Simulation summary

r2SCAN with spin–orbit coupling gives holes in NdTe2 (P4/nmm) (remark: The undoped crystal's own electrons and holes change the coefficient by 10 μV/K or more up to 10²⁰ per cm³ at 300 K, up to 10²¹ at 600 K and up to 10²¹ at 900 K, and the second set's often at heavier doping and lower temperature too. Those values, of which some even have their sign reversed, hang on the overlap, and on giving electrons and holes the same relaxation time. r2SCAN can close a real gap) a thermoelectric power (TEP) at 600 K with doping of 1e+18 per cubic centimetre of 1 uV/K, a thermoelectric power (TEP) at 600 K with doping of 1e+19 per cubic centimetre of 1 uV/K, a thermoelectric power (TEP) at 600 K with doping of 1e+20 per cubic centimetre of 1 uV/K and a thermoelectric power (TEP) at 600 K with doping of 1e+21 per cubic centimetre of -1 uV/K. HSE06 with spin–orbit coupling gives free holes in La₂OTe₂ (Ibam) a thermoelectric power (TEP) at 600 K with doping of 1e+18 per cubic centimetre of 471 uV/K, a thermoelectric power (TEP) at 600 K with doping of 1e+19 per cubic centimetre of 286 uV/K, a thermoelectric power (TEP) at 600 K with doping of 1e+20 per cubic centimetre of 125 uV/K and a thermoelectric power (TEP) at 600 K with doping of 1e+21 per cubic centimetre of 52 uV/K. HSE06 with spin–orbit coupling predicts that holes in Li5ReN4 (Pmmn) has a thermoelectric power (TEP) at 600 K with doping of 1e+18 per cubic centimetre of 776 uV/K, a thermoelectric power (TEP) at 600 K with doping of 1e+19 per cubic centimetre of 578 uV/K, a thermoelectric power (TEP) at 600 K with doping of 1e+20 per cubic centimetre of 381 uV/K and a thermoelectric power (TEP) at 600 K with doping of 1e+21 per cubic centimetre of 190 uV/K. HSE06 with spin–orbit coupling gives free holes in Ca₂AlSbO₆ (P2₁/c) a thermoelectric power (TEP) at 600 K with doping of 1e+18 per cubic centimetre of 787 uV/K, a thermoelectric power (TEP) at 600 K with doping of 1e+19 per cubic centimetre of 589 uV/K, a thermoelectric power (TEP) at 600 K with doping of 1e+20 per cubic centimetre of 392 uV/K and a thermoelectric power (TEP) at 600 K with doping of 1e+21 per cubic centimetre of 205 uV/K. r2SCAN with spin–orbit coupling gives mobile electrons in Ca₂P₂S₆ (P2₁/c) a thermoelectric power (TEP) at 600 K with doping of 1e+18 per cubic centimetre of -728 uV/K, a thermoelectric power (TEP) at 600 K with doping of 1e+19 per cubic centimetre of -530 uV/K, a thermoelectric power (TEP) at 600 K with doping of 1e+20 per cubic centimetre of -334 uV/K and a thermoelectric power (TEP) at 600 K with doping of 1e+21 per cubic centimetre of -152 uV/K. r2SCAN with spin–orbit coupling predicts that free holes in Na₃TlO₂ (Pnma) has a thermoelectric power (TEP) at 600 K with doping of 1e+18 per cubic centimetre of 744 uV/K, a thermoelectric power (TEP) at 600 K with doping of 1e+19 per cubic centimetre of 546 uV/K, a thermoelectric power (TEP) at 600 K with doping of 1e+20 per cubic centimetre of 347 uV/K and a thermoelectric power (TEP) at 600 K with doping of 1e+21 per cubic centimetre of 149 uV/K. r2SCAN with spin–orbit coupling gives holes in orthorhombic Ba2SiO4 (Pnma) a thermoelectric power (TEP) at 600 K with doping of 1e+18 per cubic centimetre of 811 uV/K, a thermoelectric power (TEP) at 600 K with doping of 1e+19 per cubic centimetre of 613 uV/K, a thermoelectric power (TEP) at 600 K with doping of 1e+20 per cubic centimetre of 414 uV/K and a thermoelectric power (TEP) at 600 K with doping of 1e+21 per cubic centimetre of 215 uV/K. r2SCAN with spin–orbit coupling predicts that free holes in LiBa₂GaS₄ (P2₁/m) has a thermoelectric power (TEP) at 600 K with doping of 1e+18 per cubic centimetre of 635 uV/K, a thermoelectric power (TEP) at 600 K with doping of 1e+19 per cubic centimetre of 437 uV/K, a thermoelectric power (TEP) at 600 K with doping of 1e+20 per cubic centimetre of 244 uV/K and a thermoelectric power (TEP) at 600 K with doping of 1e+21 per cubic centimetre of 77 uV/K. r2SCAN with spin–orbit coupling gives free holes in Pb₂O₃ (Cmcm) (remark: The undoped crystal's own electrons and holes change the coefficient by 10 μV/K or more up to 10¹⁸ per cm³ at 900 K, and the second set's often at heavier doping and lower temperature too. Those values hang on the gap, and on giving electrons and holes the same relaxation time. r2SCAN usually makes a gap too narrow. HSE06 gives these bands a gap of 1.86 eV) a thermoelectric power (TEP) at 600 K with doping of 1e+18 per cubic centimetre of 783 uV/K, a thermoelectric power (TEP) at 600 K with doping of 1e+19 per cubic centimetre of 584 uV/K, a thermoelectric power (TEP) at 600 K with doping of 1e+20 per cubic centimetre of 388 uV/K and a thermoelectric power (TEP) at 600 K with doping of 1e+21 per cubic centimetre of 203 uV/K. HSE06 with spin–orbit coupling gives mobile electrons in Lu₂(CN₂)₃ (R3̄c) a thermoelectric power (TEP) at 600 K with doping of 1e+18 per cubic centimetre of -775 uV/K, a thermoelectric power (TEP) at 600 K with doping of 1e+19 per cubic centimetre of -576 uV/K, a thermoelectric power (TEP) at 600 K with doping of 1e+20 per cubic centimetre of -378 uV/K and a thermoelectric power (TEP) at 600 K with doping of 1e+21 per cubic centimetre of -182 uV/K. HSE06 with spin–orbit coupling gives free holes in ZrOsSi (Pnma) a thermoelectric power (TEP) at 600 K with doping of 1e+18 per cubic centimetre of 28 uV/K, a thermoelectric power (TEP) at 600 K with doping of 1e+19 per cubic centimetre of 43 uV/K, a thermoelectric power (TEP) at 600 K with doping of 1e+20 per cubic centimetre of 104 uV/K and a thermoelectric power (TEP) at 600 K with doping of 1e+21 per cubic centimetre of 98 uV/K. r2SCAN with spin–orbit coupling gives mobile electrons in tetragonal Cu₂CdGeSe₄ (remark: The undoped crystal's own electrons and holes change the coefficient by 10 μV/K or more up to 10¹⁸ per cm³ at 600 K and up to 10¹⁹ at 900 K, and the second set's often at heavier doping and lower temperature too. Those values hang on the gap, and on giving electrons and holes the same relaxation time. r2SCAN usually makes a gap too narrow. HSE06 gives these bands a gap of 0.82 eV) a thermoelectric power (TEP) at 600 K with doping of 1e+18 per cubic centimetre of -105 uV/K, a thermoelectric power (TEP) at 600 K with doping of 1e+19 per cubic centimetre of -101 uV/K and a thermoelectric power (TEP) at 600 K with doping of 1e+20 per cubic centimetre of -82 uV/K. r2SCAN with spin–orbit coupling predicts that electrons in Hf2ZrSe6 (C2/m) (remark: The undoped crystal's own electrons and holes change the coefficient by 10 μV/K or more up to 10¹⁸ per cm³ at 600 K and up to 10¹⁹ at 900 K, and the second set's often at heavier doping and lower temperature too. Those values hang on the gap, and on giving electrons and holes the same relaxation time. r2SCAN usually makes a gap too narrow. HSE06 gives these bands a gap of 0.77 eV) has a thermoelectric power (TEP) at 600 K with doping of 1e+18 per cubic centimetre of -322 uV/K, a thermoelectric power (TEP) at 600 K with doping of 1e+19 per cubic centimetre of -426 uV/K, a thermoelectric power (TEP) at 600 K with doping of 1e+20 per cubic centimetre of -240 uV/K and a thermoelectric power (TEP) at 600 K with doping of 1e+21 per cubic centimetre of -81 uV/K. HSE06 with spin–orbit coupling predicts that mobile electrons in Sr₂Ta₂O₇ (Cmcm) has a thermoelectric power (TEP) at 600 K with doping of 1e+18 per cubic centimetre of -590 uV/K, a thermoelectric power (TEP) at 600 K with doping of 1e+19 per cubic centimetre of -392 uV/K, a thermoelectric power (TEP) at 600 K with doping of 1e+20 per cubic centimetre of -202 uV/K and a thermoelectric power (TEP) at 600 K with doping of 1e+21 per cubic centimetre of -74 uV/K. r2SCAN with spin–orbit coupling gives mobile electrons in Ba₃SrGe₂O₈ (P3̄m1) a thermoelectric power (TEP) at 600 K with doping of 1e+18 per cubic centimetre of -467 uV/K, a thermoelectric power (TEP) at 600 K with doping of 1e+19 per cubic centimetre of -273 uV/K and a thermoelectric power (TEP) at 600 K with doping of 1e+20 per cubic centimetre of -106 uV/K. HSE06 with spin–orbit coupling gives electrons in Li2Nb4O11 (C2/m) a thermoelectric power (TEP) at 600 K with doping of 1e+18 per cubic centimetre of -670 uV/K, a thermoelectric power (TEP) at 600 K with doping of 1e+19 per cubic centimetre of -472 uV/K, a thermoelectric power (TEP) at 600 K with doping of 1e+20 per cubic centimetre of -274 uV/K and a thermoelectric power (TEP) at 600 K with doping of 1e+21 per cubic centimetre of -82 uV/K. r2SCAN with spin–orbit coupling gives free holes in ZnSe₂O₅ (Pbcn) a thermoelectric power (TEP) at 600 K with doping of 1e+18 per cubic centimetre of 653 uV/K, a thermoelectric power (TEP) at 600 K with doping of 1e+19 per cubic centimetre of 455 uV/K, a thermoelectric power (TEP) at 600 K with doping of 1e+20 per cubic centimetre of 260 uV/K and a thermoelectric power (TEP) at 600 K with doping of 1e+21 per cubic centimetre of 90 uV/K. HSE06 with spin–orbit coupling predicts that mobile electrons in InAl₃(BO₃)₄ (R32) has a thermoelectric power (TEP) at 600 K with doping of 1e+18 per cubic centimetre of -511 uV/K, a thermoelectric power (TEP) at 600 K with doping of 1e+19 per cubic centimetre of -315 uV/K and a thermoelectric power (TEP) at 600 K with doping of 1e+20 per cubic centimetre of -137 uV/K. HSE06 with spin–orbit coupling gives mobile electrons in Y₃ScO₆ (Cmc2₁) a thermoelectric power (TEP) at 600 K with doping of 1e+18 per cubic centimetre of -736 uV/K, a thermoelectric power (TEP) at 600 K with doping of 1e+19 per cubic centimetre of -538 uV/K, a thermoelectric power (TEP) at 600 K with doping of 1e+20 per cubic centimetre of -340 uV/K and a thermoelectric power (TEP) at 600 K with doping of 1e+21 per cubic centimetre of -142 uV/K. r2SCAN with spin–orbit coupling gives mobile electrons in InAsTe₃ (P2₁/m) (remark: The undoped crystal's own electrons and holes change the coefficient by 10 μV/K or more up to 10¹⁹ per cm³ at 300 K, up to 10²⁰ at 600 K and up to 10²⁰ at 900 K, and the second set's often at heavier doping and lower temperature too. Those values, of which some even have their sign reversed, hang on the overlap, and on giving electrons and holes the same relaxation time. r2SCAN can close a real gap. HSE06 gives these bands a gap of 0.09 eV) a thermoelectric power (TEP) at 600 K with doping of 1e+18 per cubic centimetre of -32 uV/K, a thermoelectric power (TEP) at 600 K with doping of 1e+19 per cubic centimetre of -42 uV/K and a thermoelectric power (TEP) at 600 K with doping of 1e+20 per cubic centimetre of -94 uV/K. r2SCAN with spin–orbit coupling gives free holes in LaPS (Pnma) (remark: The undoped crystal's own electrons and holes change the coefficient by 10 μV/K or more up to 10¹⁹ per cm³ at 600 K and up to 10²⁰ at 900 K, and the second set's often at heavier doping and lower temperature too. Those values, of which some even have their sign reversed, hang on the gap, and on giving electrons and holes the same relaxation time. r2SCAN usually makes a gap too narrow. HSE06 gives these bands a gap of 0.73 eV) a thermoelectric power (TEP) at 600 K with doping of 1e+18 per cubic centimetre of -145 uV/K, a thermoelectric power (TEP) at 600 K with doping of 1e+19 per cubic centimetre of 462 uV/K, a thermoelectric power (TEP) at 600 K with doping of 1e+20 per cubic centimetre of 315 uV/K and a thermoelectric power (TEP) at 600 K with doping of 1e+21 per cubic centimetre of 126 uV/K. r2SCAN with spin–orbit coupling predicts that free holes in cubic Na₃Sb (remark: The undoped crystal's own electrons and holes change the coefficient by 10 μV/K or more up to 10¹⁸ per cm³ at 900 K, and the second set's often at heavier doping and lower temperature too. Those values hang on the gap, and on giving electrons and holes the same relaxation time. r2SCAN usually makes a gap too narrow. HSE06 gives these bands a gap of 0.96 eV) has a thermoelectric power (TEP) at 600 K with doping of 1e+18 per cubic centimetre of 666 uV/K, a thermoelectric power (TEP) at 600 K with doping of 1e+19 per cubic centimetre of 468 uV/K, a thermoelectric power (TEP) at 600 K with doping of 1e+20 per cubic centimetre of 276 uV/K and a thermoelectric power (TEP) at 600 K with doping of 1e+21 per cubic centimetre of 122 uV/K. r2SCAN with spin–orbit coupling gives mobile electrons in Ca₂Hf₃O₈ (C2/m) a thermoelectric power (TEP) at 600 K with doping of 1e+18 per cubic centimetre of -612 uV/K, a thermoelectric power (TEP) at 600 K with doping of 1e+19 per cubic centimetre of -414 uV/K, a thermoelectric power (TEP) at 600 K with doping of 1e+20 per cubic centimetre of -226 uV/K and a thermoelectric power (TEP) at 600 K with doping of 1e+21 per cubic centimetre of -99 uV/K. r2SCAN with spin–orbit coupling predicts that mobile electrons in CaZrGeO₅ (P1̄) has a thermoelectric power (TEP) at 600 K with doping of 1e+18 per cubic centimetre of -514 uV/K, a thermoelectric power (TEP) at 600 K with doping of 1e+19 per cubic centimetre of -318 uV/K, a thermoelectric power (TEP) at 600 K with doping of 1e+20 per cubic centimetre of -141 uV/K and a thermoelectric power (TEP) at 600 K with doping of 1e+21 per cubic centimetre of -41 uV/K. r2SCAN with spin–orbit coupling gives mobile electrons in ZnScRhO₄ (Imma) a thermoelectric power (TEP) at 600 K with doping of 1e+18 per cubic centimetre of -529 uV/K, a thermoelectric power (TEP) at 600 K with doping of 1e+19 per cubic centimetre of -334 uV/K, a thermoelectric power (TEP) at 600 K with doping of 1e+20 per cubic centimetre of -161 uV/K and a thermoelectric power (TEP) at 600 K with doping of 1e+21 per cubic centimetre of -98 uV/K. HSE06 with spin–orbit coupling gives free holes in InGaAlSb₃ (Imm2) a thermoelectric power (TEP) at 600 K with doping of 1e+18 per cubic centimetre of 496 uV/K, a thermoelectric power (TEP) at 600 K with doping of 1e+19 per cubic centimetre of 305 uV/K and a thermoelectric power (TEP) at 600 K with doping of 1e+20 per cubic centimetre of 139 uV/K. HSE06 with spin–orbit coupling gives mobile electrons in SrHfTeO₆ (P3̄1c) a thermoelectric power (TEP) at 600 K with doping of 1e+18 per cubic centimetre of -549 uV/K, a thermoelectric power (TEP) at 600 K with doping of 1e+19 per cubic centimetre of -353 uV/K, a thermoelectric power (TEP) at 600 K with doping of 1e+20 per cubic centimetre of -174 uV/K and a thermoelectric power (TEP) at 600 K with doping of 1e+21 per cubic centimetre of -59 uV/K. HSE06 with spin–orbit coupling gives mobile electrons in CaB₄O₇ (Pmn2₁) a thermoelectric power (TEP) at 600 K with doping of 1e+18 per cubic centimetre of -668 uV/K, a thermoelectric power (TEP) at 600 K with doping of 1e+19 per cubic centimetre of -470 uV/K, a thermoelectric power (TEP) at 600 K with doping of 1e+20 per cubic centimetre of -276 uV/K and a thermoelectric power (TEP) at 600 K with doping of 1e+21 per cubic centimetre of -110 uV/K. r2SCAN with spin–orbit coupling gives holes in Bi6HfO8(PO4)2 (C2) a thermoelectric power (TEP) at 600 K with doping of 1e+18 per cubic centimetre of 777 uV/K, a thermoelectric power (TEP) at 600 K with doping of 1e+19 per cubic centimetre of 579 uV/K, a thermoelectric power (TEP) at 600 K with doping of 1e+20 per cubic centimetre of 380 uV/K and a thermoelectric power (TEP) at 600 K with doping of 1e+21 per cubic centimetre of 182 uV/K. r2SCAN with spin–orbit coupling predicts that free holes in Cu₂MgS₂ (P3̄m1) has a thermoelectric power (TEP) at 600 K with doping of 1e+18 per cubic centimetre of 680 uV/K, a thermoelectric power (TEP) at 600 K with doping of 1e+19 per cubic centimetre of 482 uV/K, a thermoelectric power (TEP) at 600 K with doping of 1e+20 per cubic centimetre of 286 uV/K and a thermoelectric power (TEP) at 600 K with doping of 1e+21 per cubic centimetre of 127 uV/K. r2SCAN with spin–orbit coupling gives mobile electrons in Cu₃VTe₂S₂ (Cmm2) (remark: The undoped crystal's own electrons and holes change the coefficient by 10 μV/K or more up to 10¹⁸ per cm³ at 600 K and up to 10²⁰ at 900 K, and the second set's often at heavier doping and lower temperature too. Those values, of which some even have their sign reversed, hang on the gap, and on giving electrons and holes the same relaxation time. r2SCAN usually makes a gap too narrow) a thermoelectric power (TEP) at 600 K with doping of 1e+18 per cubic centimetre of -381 uV/K, a thermoelectric power (TEP) at 600 K with doping of 1e+19 per cubic centimetre of -564 uV/K, a thermoelectric power (TEP) at 600 K with doping of 1e+20 per cubic centimetre of -375 uV/K and a thermoelectric power (TEP) at 600 K with doping of 1e+21 per cubic centimetre of -196 uV/K. r2SCAN with spin–orbit coupling predicts that mobile electrons in rock-salt PbTe (Fm3̄m) (remark: The undoped crystal's own electrons and holes change the coefficient by 10 μV/K or more up to 10¹⁸ per cm³ at 300 K, up to 10¹⁹ at 600 K and up to 10¹⁹ at 900 K, and the second set's often at heavier doping and lower temperature too. Those values hang on the gap, and on giving electrons and holes the same relaxation time. r2SCAN usually makes a gap too narrow. HSE06 gives these bands a gap of 0.19 eV) has a thermoelectric power (TEP) at 600 K with doping of 1e+18 per cubic centimetre of -51 uV/K, a thermoelectric power (TEP) at 600 K with doping of 1e+19 per cubic centimetre of -150 uV/K and a thermoelectric power (TEP) at 600 K with doping of 1e+20 per cubic centimetre of -87 uV/K.